DFT results

## gas-phase dissociation MoOCl(NEt2) → MoCl(NEt2) + O
B2GP-PLYP-D3(BJ)//ωB97X-D3(BJ) results
remark: not checked against measurements; a ground state's spin is unsure
energy required to break the bond at T = 0 K: 6.75 eV